Simulation summary

Task: estimate the r2SCAN result for cubic Sc7Al [Fm-3m].
Answer: average volume per atom 24 Å³ per atom

Task: estimate the r2SCAN result for trigonal Nb3V8Au [P3m1].
Answer: average volume per atom 15 Å³ per atom

Q: What does r2SCAN+rVV10 give for orthorhombic Y2OTe2 [Ibam]?
A: The average volume per atom is 25 Å³ per atom.

Task: estimate the r2SCAN+rVV10 result for K3IBrCl [P21/m].
Answer: average volume per atom 37 Å³ per atom

Task: estimate the r2SCAN result for orthorhombic Nb3FeN [Cmcm].
Answer: average volume per atom 14 Å³ per atom

Q: What does r2SCAN+rVV10 give for hexagonal Ca3N [P63/mcm]?
A: The average volume per atom is 29 Å³ per atom.

Task: estimate the r2SCAN result for tetragonal Cs2Mg5Pb3 [I4/mmm].
Answer: average volume per atom 33 Å³ per atom

Task: estimate the r2SCAN result for Pr3Ni4Ge4 [Immm].
Answer: average volume per atom 19 Å³ per atom

Q: What does r2SCAN give for CaTiIr2 [P4/mmm]?
A: The average volume per atom is 17 Å³ per atom.

Task: estimate the r2SCAN+U result for orthorhombic K2Mn3(SO4)3(OH)2·2H2O [Cmc21].
Answer: average volume per atom 12 Å³ per atom

Task: estimate the r2SCAN+U result for orthorhombic MnCr2WO8 [Cmmm].
Answer: average volume per atom 10 Å³ per atom

Task: estimate the r2SCAN result for hexagonal HoHS [P-6m2].
Answer: average volume per atom 15 Å³ per atom

Q: What does r2SCAN+U give for orthorhombic MnInCrO4 [Imma]?
A: The average volume per atom is 12 Å³ per atom.

Task: estimate the r2SCAN result for Ba2BiRhO6 [Fm-3m].
Answer: average volume per atom 15 Å³ per atom

Task: estimate the r2SCAN+U result for monoclinic Li2CuRhO4 [P2/m].
Answer: average volume per atom 9 Å³ per atom

Q: What does r2SCAN give for monoclinic MnZrS3 [P21/m]?
A: The average volume per atom is 19 Å³ per atom.